Simulation summary

crystal; symmetry; method; direction-averaged hole mass mh (harmonic mean) [m_e]
ZrGeO4; P2_1/c, No. 14; r2SCAN+rVV10; 1.923
Ga2In2Se5Te; Cm, No. 8; r2SCAN+D4; 0.524